At the DFT (r2SCAN) level, substitutional carbon on the nitrogen site (CN) in rocksalt ZrN (6.25% C) shows a N(E) within ~0.4 eV of E_F of 0.310 states/eV per atom.
At the DFT-PBEsol level, NiRu3Al4 (Im-3m, No. 229) (remark: doubtful) shows a N(E) within ~0.4 eV of E_F of 0.531 states/eV per atom.